DFT results

## SnAu₅Pd₆ (Immm)
DFT (r2SCAN) results
principal component of the electric field gradient at the tin site: -7.15 ×10²¹ V/m²
asymmetry parameter of the electric field gradient at Sn: 0.36

## In₂TlRbI₆ (R3)
r2SCAN+rVV10 results
principal component of the electric field gradient at the rubidium site: 2.17 ×10²¹ V/m²
asymmetry parameter of the electric field gradient at Rb: 0.00
magnitude of the Rb quadrupole coupling constant: 6.99 MHz
highest nuclear quadrupole resonance frequency of rubidium: 3.50 MHz
principal component of the electric field gradient at the thallium site: 2.97 ×10²¹ V/m²
asymmetry parameter of the electric field gradient at Tl: 0.00